{"formula": "CoS₄Ti₂", "sg": "C2/m", "case": "(100) facet, 11.0 Å thick film", "xc": "DFT (PBEsol)", "work function Φ [eV]": 3.29}
{"formula": "LiZr₃", "sg": "I4/mmm", "case": "W replacing Li, site fraction 1/8", "xc": "r2SCAN+SOC", "remark": "doubtful: it includes the strain energy of another functional's geometry", "energy of substitution [eV]": 0.23}
{"formula": "In5Ga3Sb8", "sg": "P1", "xc": "hybrid DFT (HSE06)", "calculated energy gap between occupied and unoccupied states [eV]": 0.181}
{"formula": "In₂NbSe₆Ta₂", "sg": "C2", "case": "Pb replacing Ta, site fraction 1/6", "xc": "DFT (r2SCAN)", "lattice parameter a [Å]": 10.71, "lattice constant b [Å]": 6.180, "⟨d⟩ from the doped site to its 6 NNs [Å]": 2.876}
{"formula": "scheelite-type scandium vanadate", "case": "Zn replacing vanadium, site fraction 1/4", "xc": "DFT (PBEsol)", "total magnetic moment per cell [μB]": 3, "maximum spin magnetic moment on a single atom [μB]": 0.464}
{"formula": "AuCaGeZn₂", "sg": "I4mm", "case": "neutral Au vacancy, 25 atoms/cell", "xc": "DFT (r2SCAN)", "average DOS within approximately ±0.4 eV of the Fermi level [states/eV per atom]": 0.326}
{"formula": "AlC₂Nb₂W", "sg": "P6₃mc", "case": "Sn replacing Al, site fraction 1/8", "xc": "r2SCAN+rVV10", "average DOS within approximately ±0.4 eV of the Fermi level [states/eV per atom]": 0.405}
{"formula": "Ag₄In", "sg": "R3̄m", "case": "(101̄1) facet, 7.7 Å thick film", "xc": "DFT (LDA)", "remark": "doubtful: it includes the strain energy of another functional's geometry", "specific surface energy [J/m2]": 0.89}
{"formula": "BaPtAuBi2", "sg": "P21/m", "xc": "hybrid DFT (HSE06)", "calculated band gap [eV]": 0.00}
{"formula": "AgAl₈Y₂", "sg": "P4/mmm", "case": "neutral Al vacancy (site 1 of 3), 33 atoms/cell", "xc": "DFT (PBEsol)", "average DOS within approximately ±0.4 eV of the Fermi level [states/eV per atom]": 0.346}
{"formula": "Cu3Au-type Ir₃Ta", "case": "(311) facet, 5.9 Å thick film", "xc": "DFT (r2SCAN)", "mean nearest-neighbor separation [Å]": 2.634, "film thickness measured between the outermost atomic centers [Å]": 4.443, "minimum atomic pair distance r_min [Å]": 2.584}
{"formula": "BaCuS₃Y", "sg": "Cmcm", "xc": "DFT (r2SCAN)", "lattice parameter a [Å]": 4.012, "lattice constant b [Å]": 13.52, "c [Å]": 10.24}
{"formula": "magnesium acetylide", "sg": "P4₂/mnm", "xc": "DFT (PBEsol)", "mean atomic volume [Å^3/atom]": 12.6}
{"formula": "MgScSe₂", "sg": "P3̄m1", "case": "neutral native Se interstitial, 36 atoms/cell", "xc": "DFT (r2SCAN)", "greatest distance moved by any host atom [Å]": 1.679}
{"formula": "HfMo₃N₆Nb₂", "sg": "P312", "case": "W replacing Nb (site 2 of 2), site fraction 1/6", "xc": "LAK", "remark": "doubtful: it includes the strain energy of another functional's geometry", "energy of substitution [eV]": 2.00}
{"formula": "CaRu6P4", "sg": "P-6m2", "case": "neutral Ru vacancy (11-fold site), 33-atom cell", "xc": "DFT (PBEsol)", "average DOS within approximately ±0.4 eV of the Fermi level [states/eV per atom]": 0.600}
{"formula": "GeLa₂Ni₃", "sg": "P6̄m2", "case": "(112̄0) facet, 8.2 Å thick film", "xc": "DFT (r2SCAN)", "calculated band gap [eV]": 0.00}
{"formula": "HgSb2SeSCl2", "sg": "Cm", "xc": "DD-r2SCANH", "calculated band gap [eV]": 1.33}
{"formula": "Y2Pt2Ga2Sn", "sg": "P1", "xc": "PET-MAD-S 1.6 (machine-learned potential)", "heat of formation [eV/atom]": -0.98}
{"formula": "Cu₂La₂O₅", "sg": "Pbam", "case": "Lu replacing La, site fraction 1/8", "xc": "DFT (PBEsol)", "energy of substitution [eV]": 0.48}
{"formula": "CdHgMgS₃", "sg": "Imm2", "case": "(010) facet, 10.3 Å thick film", "xc": "hybrid DFT (HSE06)", "calculated band gap [eV]": 2.36}
{"formula": "CaO₄Ti₂", "sg": "Cmcm", "case": "P replacing Ti, x_P = 25%", "xc": "DFT (PBEsol)", "average DOS within approximately ±0.4 eV of the Fermi level [states/eV per atom]": 0.282}
{"formula": "ClI₂Zr", "sg": "Amm2", "case": "Br replacing I (site 2 of 3), site fraction 1/16", "xc": "PET-OMat-S+D3(BJ) (machine-learned potential)", "energy of substitution [eV]": -0.48}
{"formula": "Al₂O₆PbZr", "sg": "R3", "case": "neutral Zr antisite on the Al site (site 1 of 2), supercell size: 70 atoms, reference: pure elements", "xc": "MACE-MPA-0 (machine-learned potential)", "defect formation energy [eV]": -0.48}